Simulation summary

With PBEsol ΔSCF on r2SCAN+rVV10 geometries, we obtain for a surface Zn atom (bonded to 3 O, and to O of the adsorbate; 1.3 Å below the adsorbate-free surface's top heavy atom) beside intact adsorbed H2O on hydroxylated wurtzite ZnO(0001), with 5.6 bridging OH per nm² (coverage 0.92 per nm²) (remark: the slab has an unscreened polarization field; the slab's own field lowers the top's lines by roughly 0.2 eV against the substrate's; its calibration, in a metal, may not carry over; a bond of the surface opens) a core-level Zn 2p3/2 binding energy (from the vacuum level of the adsorbate-free surface, calibrated to one measured line) of 1024.40 eV.